Simulation summary

With r2SCAN + transition-state theory with r2SCAN vibrations, we obtain for the point defect Si_i in Ta2Si (ditantalum silicide) in I4/mcm (remark: this method missed its lab check on diffusion in compounds; a lower path may exist) a log10 of the basal-plane defect diffusion coefficient in cm²/s at 300 °C of -20.4. Calculations on the Si atom adsorbed on Si–Ti-terminated C49-TiSi2(001) (unreconstructed surface) with r2SCAN + transition-state theory with r2SCAN vibrations (remark: this method missed its lab check on pure metals' adatoms; this ideal face wouldn't be stable in equilibrium) yield a log10[Dd (cm²/s)] across [100] at T = 300 °C of -15.3.